According to r2SCAN, orthorhombic NbRuPtPd (space group Pmmm) has a crystal density of 13.67 g/cm^3, an average nearest-neighbor distance of 2.726 Å, a lattice parameter along the a axis of 3.831 Å, a b of 3.879 Å, a cell length c of 4.049 Å and a ⟨d⟩ from the Nb site to its 12 NNs of 2.772 Å. According to SevenNet-0 (machine-learned potential), tetragonal Ir₃Ru (space group P4/mmm) has a formation enthalpy of -0.01 eV/atom. According to r2SCAN, MgHgTeSe (space group Pmm2) has a theoretical electronic band gap of 0.82 eV. At the PBEsol level, rhombohedral RbAgF₆ (space group R-3m) (at p = 1.5 GPa) shows a theoretical smallest direct gap of 1.533 eV. According to r2SCAN, tetragonal CuNiP (space group P4/nmm) has a formation enthalpy of -0.27 eV/atom. At the PBEsol level, tetragonal Al₃P₂N (space group I-4m2) shows a transverse sound velocity v_t of the polycrystalline aggregate of 4.518 km s⁻¹ and a θ_D from the mean sound velocity of 590.0 K. At the CHGNet 0.3.0 (machine-learned potential) level, L12 TiPd₃ (uniaxial strain ∥ [111]: -3%) shows a lowest zone-center optical phonon frequency (negative if imaginary) of 73.98 cm^-1. At the HSE06 level, rhombohedral Lu₂RhNi₃ (space group R-3m) shows an electronic density of states near the Fermi level (within about 0.2 eV) of 0.537 states/eV per atom.